Computed values

Within r²SCAN+rVV10, the reaction O-H* + (O)2InMe* → (O)3In* + CH4 (later ligand exchange; following O-H* + InMe3 → O-InMe2* + CH4 and then O-H* + O-InMe2* → (O)2InMe* + CH4; the grafted In is bonded to two O of the surface) on amorphous SiO2 surface with an OH density of 4.1 nm⁻² (1.45 nm² supercell) (remark: one patch of a glass that a learned potential made) is found to have a d(H–C) at the TS (bond formed) of 1.39 Å, a d(In–O) at the TS (bond formed) of 2.19 Å, a transition-state interatomic distance of the O–H bond broken in the reaction of 1.29 Å, a transition-state interatomic distance of the In–C bond broken in the reaction of 2.31 Å and a lower bound on ν_imag at the transition state of 1412 cm⁻¹.